r2SCAN run on Cu3Au-type TiIr₃ finished: F_vib including zero-point energy at 50 K = 30 meV per atom, F_vib including zero-point energy at 100 K = 27 meV per atom, F_vib including zero-point energy at 200 K = 9 meV per atom, F_vib including zero-point energy at 298 K = -20 meV per atom, F_vib including zero-point energy at 600 K = -152 meV per atom, F_vib including zero-point energy at 1000 K = -386 meV per atom
r2SCAN run on Ca₃Si₂O₇ (space group Ima2, no. 46) finished: F_vib including zero-point energy at 50 K = 80 meV per atom, F_vib including zero-point energy at 100 K = 79 meV per atom, F_vib including zero-point energy at 200 K = 71 meV per atom, F_vib including zero-point energy at 298 K = 57 meV per atom, F_vib including zero-point energy at 600 K = -20 meV per atom, F_vib including zero-point energy at 1000 K = -175 meV per atom
r2SCAN run on CuMgPdF6 (space group P42nm) (remark: has imaginary modes; without LO-TO splitting) finished: ω_max(Γ) = 525 1/cm
r2SCAN+U run on Ba₂MnGe₂O₇ (space group P-42₁m, no. 113) finished: u_rms of Ba along c at 298 K = 0.094 angstrom, square root of the mean-square displacement (MSD) of Ba along an axis normal to c at 298 K = 0.098 angstrom, u_rms of Mn along c at 298 K = 0.107 angstrom, square root of the mean-square displacement (MSD) of Mn along an axis normal to c at 298 K = 0.085 angstrom, u_rms of Ge along c at 298 K = 0.077 angstrom, square root of the mean-square displacement (MSD) of Ge along an axis normal to c at 298 K = 0.082 angstrom
r2SCAN+rVV10 run on α-BeI2 (space group Ibam) finished: maximum phonon wavenumber = 508 1/cm, arithmetic mean of the phonon frequencies = 189 1/cm, first-moment Debye temperature = 362 K, largest gap in the vibrational density of states (VDOS) = 199 1/cm, zero-point energy correction = 35.1 meV per atom, isochoric specific heat capacity (298 K) = 0.255 J/g·K
r2SCAN run on Ti₃O (space group P-31c, no. 163), for T = 600 K (remark: metallic, and in good metals electrons carry most of the heat; by PBEsol, their part is 5.8 W/(m K) at 300 K; the lattice part leaves out scattering by electrons, so may be too high) finished: phonon thermal conductivity = 8.5 W/m-K, k_L (no isotope scattering) = 8.7 W/m-K, lattice thermal conductivity including grain-boundary scattering (100 nm grains) = 6.6 W/m-K, lattice thermal diffusivity (D_lat) = 2.9 mm²/s, volumetric specific heat at constant volume = 2.93 MJ/(m³ K), heat-capacity-weighted mean anharmonic linewidth relative to frequency (%) = 1.5
r2SCAN run on BaLa2PdO5 (space group P4/mbm), at 600 K finished: median mean free path of heat-carrying phonons = 2.1 nm, median phonon group velocity (heat-carrying modes) = 2.3 km/s, median lifetime of the phonons responsible for heat conduction = 1.3 ps
r2SCAN+rVV10 run on KPrSiSe4 (space group P21), at 600 K finished: median mean free path of heat-carrying phonons = 6.4 nm, median phonon group velocity (heat-carrying modes) = 1.6 km/s, median lifetime of the phonons responsible for heat conduction = 3.5 ps
r2SCAN+rVV10 run on YInSeS (space group P-6m2, no. 187) finished: maximum phonon wavenumber = 289 1/cm, highest Γ-point LO phonon wavenumber = 289 1/cm, arithmetic mean of the phonon frequencies = 131 1/cm, first-moment Debye temperature = 252 K, largest gap in the vibrational density of states (VDOS) = 0 1/cm, zero-point energy correction = 24.4 meV per atom
r2SCAN+rVV10 run on Cu₂MgSiTe₄ (space group I-42m, no. 121) finished: volume = 27 Å3/atom
r2SCAN with spin–orbit coupling run on Na₂CuAs (space group Cmcm, no. 63) (remark: The undoped crystal's own electrons and holes change the coefficient by 10 μV/K or more up to 10¹⁹ per cm³ at 900 K, and the second set's often at heavier doping and lower temperature too. Those values hang on the gap, and on giving electrons and holes the same relaxation time. r2SCAN usually makes a gap too narrow. HSE06 gives these bands a gap of 1.27 eV) finished: undoped a-axis Seebeck coefficient at 600 K = -287 uV/K, undoped a-axis Seebeck coefficient at 900 K = -299 uV/K, undoped b-axis Seebeck coefficient at 600 K = -470 uV/K, undoped b-axis Seebeck coefficient at 900 K = -376 uV/K, undoped thermopower at 600 K with ∇T along c = -294 uV/K, undoped thermopower at 900 K with ∇T along c = -218 uV/K
r2SCAN run on Na₂TiF₆ (space group P321, no. 150) finished: effective e_33 along the optimum direction = 0.06 C/m², longitudinal piezoelectric d constant maximised over direction = 1.8 pC/N, max. piezo charge constant d (shear mode) = 5.5 pC/N, hydrostatic charge coefficient d_h (absolute value) = 0.0 pC/N, largest longitudinal piezoelectric voltage constant = 36.0 mV m/N, highest thickness coupling coefficient k_t² = 0.1 %